Calculated properties

Task: estimate the rev-vdW-DF2 result for the band of the O-C stretch of CH bonded to two C and O (mixed with the rock of CH3 bonded to C; the higher in wavenumber of 2 such; one mode per cell) at the reacting site after the step O-SiMe3* + [AlMe2(OiPr)]2 → O-Al2Me3(OiPr)2* + SiMe4 (earlier: SiMe3(NMe2) binds at O-H and loses NMe2 as HNMe2) on α-cristobalite SiO2(101) with a single-silanol density of 4.9 nm⁻² (computational cell 1.6 nm² in area) (remark: such values missed their lab check in r2SCAN+rVV10; the product may have lower forms).
Answer: harmonic vibrational frequency 980 cm⁻¹